Calculated properties

We ran r²SCAN on a (001)-oriented slab of CoBa2N2 (about 13 Å thick, orientation given in the ordered crystal's axes, with carbon in place of the outermost nitrogen) and found that its electron affinity is 1.7 eV.
We ran r²SCAN on In substituting for Sn (9-fold site) in Y3NiSn5 in P31m (1 in 15) and found that its unit-cell parameter a is 7.732 angstrom, its unit-cell edge length c is 4.232 angstrom, its ⟨d⟩ from the doped site to its 9 NNs is 3.156 angstrom and its change in cell volume per atom is -0.346 %.
When Zr substituting for La in MgLaCu2Al in I-4m2 (1 in 5) is calculated with HSE06, the DOS within ~0.4 eV of EF is 0.570 states/eV per atom.
We ran HSE06 on a (0001)-oriented slab of Pd6La2P (thickness ≈ 11 Å, indices referred to the ordered cell) (remark: doubtful: this k-mesh is coarse for a metal) and found that its WF is 4.2 eV.
We ran PET-OMAD-S (machine-learned potential) on Ga at the Ge position (Ga_{Ge}) in NiNbGe in I4/mmm (site fraction 1/10) and found that its substitution energy is 0.5 eV.
When a (0001)-oriented slab of Ni2Co (~12 Å slab cut parallel to {111} of the cubic parent structure, with Pt occupying the outermost Ni sites) is calculated with r²SCAN, the net magnetic moment μ is 0.9 Bohr magnetons per atom.
When Rh at the As position (Rh_{As}) (6-fold site) in As2Se3 in C2/m (site fraction 1/12) is calculated with HSE06+D3(BJ), the calculated maximum gap around the Fermi energy is 1.190 eV and the calculated HOMO-LUMO gap is 1.190 eV. As measured, undoped As2Se3 (amorphous) has an optical gap of 1.76 eV (300 K, liquid quenched).
We ran DD-r2SCANH on Bi at the In position (Bi_{In}) in chalcopyrite InAgTe2 (site fraction 1/10) and found that its calculated maximum gap around the Fermi energy is 1.335 eV and its calculated HOMO-LUMO gap is 1.335 eV. As measured, undoped InAgTe2 (chalcopyrite, I-42d) has a band gap of 0.95 eV (thermal gap at 0 K).
When Cu2FeSnS4 in P-42m is calculated with PBEsol+DMFT, the highest long-lived on-site d-electron moment in the paramagnetic (PM) phase is 3.205 μB and the largest instantaneous d-shell moment m_inst is 3.288 μB.
When Au at the Mo position (Au_{Mo}) in monoclinic MoZnO4 (site fraction 1/4) is calculated with r2SCAN+D3(BJ), the total spin magnetic moment of the cell is 1 μB and the maximum local spin moment is 0.333 μB.
We ran PBEsol on Hg substituting for In (site 2 of 2) in NaScIn2Cl6 in R3 (1 in 8) and found that its total spin magnetic moment of the cell is 1 μB and its maximum local spin moment is 0.404 μB.
When a neutral As-on-Sc antisite in ScAsTe in P4/nmm (24-atom cell) is calculated with optB88-vdW (remark: doubtful), the DOS within ~0.4 eV of EF is 0.303 states/eV per atom.
We ran SOGGA on Ti2CaO4 in Cmcm and found that its DOS within ~0.4 eV of EF is 0.419 states/eV per atom.
When In2AgMg9 in P4/mmm is calculated with PBEsol, the DOS within ~0.4 eV of EF is 0.412 states/eV per atom.
When a neutral N interstitial (N_{i}) in AgPd in P-6m2 (Pd-rich environment, 36 atoms per supercell) is calculated with PBEsol, the energy of formation is 1.9 eV.
We ran r2SCAN+SOC on TaZr2C2N (11-20) in P3m1 (9.7 Å thick) and found that its specific surface energy is 3.1 J m-2.
When Zr substituting for Ta in TaRh in P21/m (1 in 16) is calculated with PBEsol, the DOS within ~0.4 eV of EF is 0.738 states/eV per atom.
When Bi2AcLi3 in P-3m1 is calculated with PBEsol, the V/N is 25 Å3/atom.
We ran r²SCAN on a neutral N interstitial (N_{i}) in Zn5Au2Ca in Immm (24-atom host supercell) (remark: doubtful) and found that its DOS within ~0.4 eV of EF is 0.343 states/eV per atom.
When AgPd3Au2Sn8 in Pm is calculated with r²SCAN, the heat of formation is -0.2 eV per atom.
When a freestanding sheet of SnVS2Se2 in Pm (number of layers: 1) is calculated with r2SCAN+D3(BJ), the DOS within ~0.2 eV of EF is 0.326 states/eV per atom, the spin polarization P close to the Fermi level is 61.27 % and the maximum local spin moment is 1.311 μB.
We ran PBEsol on GaIrRuCr (110) in F-43m (8.4 Å thick) (remark: not the ground state) and found that its mean NN distance is 2.505 angstrom, its extent of the slab's atomic coordinates along the surface normal is 6.878 angstrom and its minimum nearest-neighbour distance is 2.416 angstrom.
We ran PBEsol on InNbTaC in P-6m2 and found that its C33 is 299.0 GPa, its C44 is 116.5 GPa, its Hill-averaged Poisson ratio is 0.246, its polycrystalline longitudinal sound velocity is 5.492 km/s, its polycrystalline transverse sound velocity is 3.186 km/s and its ΘD (elastic) is 423.1 K.
When the (11-20) surface of Co2Ag3Cu in P3m1 (4.0 Å film) is calculated with HSE12s (remark: doubtful: it includes the strain energy of another functional's geometry), the specific surface energy is 0.9 J m-2.